We ran PBEsol on Ta₃Mo₂CrN₆ (space group P3m1, no. 156) and found that its formation enthalpy is -0.88 eV/atom.